{"formula": "Cu2SiTe3", "sg": "Cc, monoclinic", "case": "(100) facet", "xc": "r2SCAN meta-GGA", "remark": "may be polar", "surface energy γ [J/m²]": 0.40}
{"formula": "Ga2Pt3Si4", "sg": "Pmmn, orthorhombic", "case": "(021) facet", "xc": "r2SCAN meta-GGA", "surface energy γ [J/m²]": 1.21}
{"formula": "ZrGeSi", "sg": "Cmcm, orthorhombic", "case": "(131) facet", "xc": "DFT (PBEsol)", "surface energy γ [J/m²]": 1.54}
{"formula": "In3AsSe3", "sg": "Pm, monoclinic", "case": "(111) facet", "xc": "r2SCAN+rVV10", "surface energy γ [J/m²]": 0.45}